At the ωB97X-D3(BJ) level, the reactant complex of the gas-phase ligand exchange Cu(iPr-amd) + SiH2I2 → CuI + SiH2IN(C(CH3)(NCH(CH3)2))(CH(CH3)2) (singlet; iPr-amd: N,N'-diisopropylacetamidinate) shows a Si-N bond distance (bond that forms during the reaction) of 3.78 angstrom and a silicon-nitrogen bond order from Mayer analysis for the bond that the reaction forms of 0.03.

According to B3LYP-D4/C-PCM, the third transition state in the aqueous cleavage of the Si-N bond of SiCl(OH)2-NHSiH3 (a cluster model of nitride with leftover Cl) by H2PO4⁻ (3 further explicit waters, etchant at 1 mol/L, associative path; at this point: Si-N breaks) has a Si–N_LG distance (LG: leaving group) of 2.587 angstrom and an absolute value of the imaginary frequency of 151 cm^-1.

At the B3LYP-D4/C-PCM level, the second transition state in the aqueous cleavage of the Si-N bond of SiCl(OH)2-NHSiH3 (a cluster model of nitride with leftover Cl) by HF2⁻ with NH4⁺ (3 further explicit waters, etchant at 1 mol/L, its parts already together, associative path; at this point: 2 H transfers) shows a Si–N_LG distance (LG: leaving group) of 1.800 angstrom and an absolute value of the imaginary frequency of 999 cm^-1.

According to B3LYP-D4/C-PCM, the first intermediate formed when HF2⁻ cleaves the Si-N bond of Si(NHSiH3)(OH)2-NHSiH3 (a silicon nitride model cluster) in water (3 further explicit waters, etchant at 1 mol/L, associative path; at this point: adduct) has a Si–N_LG distance (LG: leaving group) of 1.737 angstrom, a Si-F bond length (entering group) of 1.787 angstrom and a bond angle between the newly attached and departing groups of 88 °.

According to B3LYP-D4/C-PCM, the third transition state in the aqueous cleavage of the Si-N bond of SiF3-N(CH3)2 (a cluster model of SiCN) by F⁻ (3 further explicit waters, etchant at 1 mol/L, associative path; at this point: 3 H transfers) has a Si–N_LG distance (LG: leaving group) of 1.875 angstrom and an absolute value of the imaginary frequency of 899 cm^-1.

According to B3LYP-D4/C-PCM, the second transition state in the aqueous cleavage of the Si-N bond of SiF2-NH in the ring SiF2NH(SiH2NH)3 (a cluster model of silicon nitride) by HF with H3O⁺ (3 further explicit waters, etchant at 1 mol/L, its parts already together, associative path; at this point: H transfer) has a Si–N_LG distance (LG: leaving group) of 1.788 angstrom and an absolute value of the imaginary frequency of 875 cm^-1.

At the ωB97X-D3(BJ) level, the gas-phase ligand exchange SiH(N(CH3)2)3 + GeH4 → SiH2(N(CH3)2)2 + GeH3N(CH3)2 shows a first reactant's reacting Si–N bond length of 1.72 angstrom, a Mayer's bond order for the reacting silicon-nitrogen bond in the first-listed reactant of 1.14, a q_Hirshfeld(Si) in the first reactant of 0.41 e, a d(Ge–H) of the reacting bond in the second reactant of 1.53 angstrom, a Ge-H Mayer BO (reacting bond, reactant 2) of 0.96 and a Ge Hirshfeld charge (reactant 2) of 0.24 e.

According to B3LYP-D4/C-PCM, the intermediate in the aqueous cleavage of the Si-N bond of Si(SiH3)3-NHSiH3 (a cluster model of silicon-rich nitride) by acid hydrolysis with H3O⁺ (3 further explicit waters, etchant at 1 mol/L, associative path; at this point: adduct) has a Si–N_LG distance (LG: leaving group) of 2.112 angstrom, a Si-O bond length (entering group) of 2.057 angstrom and a bond angle between the newly attached and departing groups of 178 °.

At the B3LYP-D4/C-PCM level, the first saddle point on the reaction path for Si–N bond breaking by water with H3PO4 assistance in the water-solvated SiCN model cluster SiF3-N(CH3)SiH3 (3 further explicit waters, etchant at 1 mol/L, associative path; at this point: Si-O forms) shows a Si–N_LG distance (LG: leaving group) of 1.687 angstrom, an absolute value of the imaginary frequency of 118 cm^-1, a forming Si–O bond distance of 2.350 angstrom and an entering group–reaction centre–leaving group angle of 81 °.

According to B3LYP-D4/C-PCM, the third transition state in the aqueous cleavage of the Si-N bond of Si(NH2)2-NH in the ring Si(NH2)2NH(SiH2NH)3 (a cluster model of silicon nitride) by F⁻ (3 further explicit waters, etchant at 1 mol/L, associative path; at this point: Si-N breaks) has a Si–N_LG distance (LG: leaving group) of 2.572 angstrom and an absolute value of the imaginary frequency of 97 cm^-1.

At the ωB97X-D3(BJ) level, the gas-phase reaction Hf(MeCp)2(CH3)2 + cyclo[NHSiH2NHSiH2] → Hf(NHSiH2NHSiH2(cyclo[C(CH3)CHCHCHCH]))(MeCp)(CH3)2 (second reactant: a molecular model of a silazane ring of two Si; surface modeled: silicon nitride) (remark: a structure keeps a stray imaginary mode) shows a d(Si–N) of the reacting bond in the second reactant of 1.73 angstrom, a Si-N Mayer BO (reacting bond, reactant 2) of 1.05 and a Hirshfeld charge of the reacting Si atom in the second reactant of 0.42 e.

At the B3LYP-D4/C-PCM level, the second transition state in the aqueous cleavage of the Si-N bond of Si(NH2)F2-NHSiH3 (a cluster model of silicon nitride) by H2F3⁻ (3 further explicit waters, etchant at 1 mol/L, associative path; at this point: 3 H transfers) shows a Si–N_LG distance (LG: leaving group) of 1.746 angstrom and an absolute value of the imaginary frequency of 410 cm^-1.